Ni-Fe compound Ni3Fe (P4/nmm, tetragonal), (100) surface, 6.1 Å slab | GGA-PBEsol | net magnetization 1.21 μB per atom
HfNb3CN2 (Imm2, orthorhombic) | LDA (remark: doubtful: it includes the strain energy of another functional's geometry) | ΔH_f -1.36 eV atom⁻¹
(010)-oriented AuSnSbTe3 surface (P21/m, monoclinic), 6.4 Å slab | HISS | calculated energy gap 0.92 eV
rhodium indium selenide (Rh4InSe8) (F-43m, cubic), (001) surface, 5.3 Å slab | r²SCAN+D3(BJ)-ATM | average DOS within approximately ±0.2 eV of the Fermi level 0.638 states/eV per atom
Ti-Au compound TiAu2 (I4/mmm, tetragonal), Bi(Au) defect, site fraction 1/18 | r²SCAN | cell parameter a 3.443 Å | unit-cell parameter c 8.769 Å | average nearest-neighbor distance at the 10-coordinate dopant site 2.928 Å | change in average atomic volume 2.680 %
Y-Sc-Al compound YScAl4 (F-43m, cubic), Zr(Sc) defect, site fraction 1/8 | HSE (remark: doubtful) | substitutional energy -0.22 eV
W (Pm-3n), Ag substituting for W (14-fold site), 12.5% Ag | LAK | average DOS within approximately ±0.4 eV of the Fermi level 0.596 states/eV per atom
YMnVSi2 (I-4m2) | PET-OMat-S (machine-learned potential) (remark: without LO-TO splitting) | highest optical phonon frequency at Γ 391 cm^-1
BeZnS2 (Pmc21), (010) surface, 12.5 Å film | mTASK | electron affinity χ 1.54 eV
Ag-Al-Ga compound Ag4AlGa (Pm, monoclinic) | r²SCAN | calculated energy gap 0.00 eV
Eu2PBr (R-3m, rhombohedral) | PBEsol+SOC | average DOS within approximately ±0.4 eV of the Fermi level 2.554 states/eV per atom | maximum local spin moment 6.514 μB | maximum absolute local orbital moment 0.343 μB
SrRh6SiAs3 (P-6m2, hexagonal) | mBEEF | average DOS within approximately ±0.4 eV of the Fermi level 0.430 states/eV per atom
La2Rh3NiAs4 (P-4m2) | HSE | ΔH_f -1.12 eV atom⁻¹
Ta-Nb-Sn compound TaNb14Sn (P4/mmm, tetragonal) | HSE | average DOS within approximately ±0.4 eV of the Fermi level 0.900 states/eV per atom
(010)-oriented LaVOSe2 surface (C2/m, monoclinic), 3.9 Å slab | GGA-PBEsol | surface energy σ 0.51 J/m2
TiWN (I41md), (110) surface, 4.5 Å film | r²SCAN | avg. NN distance r_NN 1.953 Å | film thickness (nucleus to nucleus) 3.012 Å | shortest interatomic contact 1.879 Å